DFT results

crystal	space group	system	theory	remark	surface energy γ [J/m2]
(0001)-oriented trigonal Bi<sub>3</sub>SeS<sub>2</sub> surface	P-3m1	-	r2SCAN+rVV10	-	0.15
(11-20)-oriented hexagonal Zr<sub>2</sub>RuAl<sub>3</sub> surface	P6<sub>3</sub>/mmc	-	DFT (r2SCAN)	-	1.92
ZrTaP	Pnma	(111) surface	r2SCAN+rVV10	-	2.59
P2Cl4	P-1	(010) surface	r2SCAN+rVV10	-	0.09
(0001)-oriented trigonal BiPd<sub>2</sub>Te<sub>3</sub> surface	P-3m1	-	r2SCAN+rVV10	-	0.47
(10-14)-oriented trigonal Bi<sub>4</sub>GeTe<sub>7</sub> surface	P-3m1	-	r2SCAN+rVV10	-	0.41
(110)-oriented orthorhombic Tc<sub>2</sub>FeAl<sub>3</sub> surface	Pmmm	-	DFT (r2SCAN)	-	1.69
(331)-oriented C15 TaV<sub>2</sub> surface	-	-	DFT (r2SCAN)	-	2.99
Ag2BeSiS4	Pc	(010) surface	DFT (r2SCAN)	-	0.27
TeCl	C2/m	(201) surface	r2SCAN+rVV10	-	0.18
(131)-oriented orthorhombic Na<sub>2</sub>ZnSi<sub>2</sub>O<sub>6</sub> surface	Fdd2	-	DFT (r2SCAN)	-	1.13
(10-1)-oriented triclinic Hf<sub>15</sub>SiO<sub>32</sub> surface	P1	-	DFT (r2SCAN)	-	1.40
(11-1)-oriented monoclinic LiCaFeN<sub>2</sub> surface	P2<sub>1</sub>/c	-	DFT (r2SCAN)	-	1.15
ThOs2Ge2	I4/mmm	(001) surface	DFT (r2SCAN)	-	1.35
Co2TaAl	Fm-3m	(110) surface	DFT (r2SCAN)	-	2.77
(11-20)-oriented hexagonal cesium magnesium triiodide surface	P6<sub>3</sub>/mmc	-	DFT (r2SCAN)	-	0.12
(001)-oriented monoclinic Ag<sub>2</sub>CdSiSe<sub>3</sub>S surface	Cm	-	DFT (r2SCAN)	may be polar	0.96
(510)-oriented monoclinic Zr<sub>5</sub>S<sub>2</sub> surface	C2/c	-	DFT (r2SCAN)	-	1.42
(010)-oriented cryolite-type trisodium hexahydroaluminate surface	-	-	DFT (r2SCAN)	-	0.47
Y2Ir2Ge	C2/c	(11-1) surface	DFT (r2SCAN)	-	1.28
(100)-oriented α-gallium oxide hydroxide surface	-	-	DFT (r2SCAN)	-	0.61
Ti5Fe3	P4/mmm	(110) surface	DFT (r2SCAN)	-	2.09
(20-1)-oriented monoclinic Ag<sub>3</sub>SbSe<sub>2</sub>S<sub>2</sub> surface	C2	-	r2SCAN+rVV10	perhaps lowered by a distortion	0.43
(015)-oriented orthorhombic Lu<sub>3</sub>Mn<sub>4</sub>Ge<sub>4</sub> surface	Immm	-	DFT (r2SCAN)	-	1.47
monoclinic potassium hexabromotellurate(IV)	-	(10-1) surface	r2SCAN+rVV10	-	0.19
(20-3)-oriented monoclinic Gd<sub>3</sub>Co<sub>2</sub>Ge<sub>4</sub> surface	C2/m	-	DFT (r2SCAN)	-	1.14
(10-10)-oriented rhombohedral caesium hexafluorobromate surface	R-3	-	DFT (r2SCAN)	-	0.10
Re2Be	I4/mcm	(103) surface	DFT (r2SCAN)	-	4.03
(010)-oriented orthorhombic Sr<sub>4</sub>CoSbO<sub>8</sub> surface	Cmmm	-	DFT (r2SCAN)	-	0.76
Hf3SnO8	P1	(111) surface	DFT (r2SCAN)	-	1.48
(131)-oriented orthorhombic Sc<sub>2</sub>Ni<sub>2</sub>Sn surface	Cmmm	NM calculation	DFT (r2SCAN)	-	1.46
(212)-oriented L10 MnPd surface	-	-	DFT (r2SCAN)	-	1.85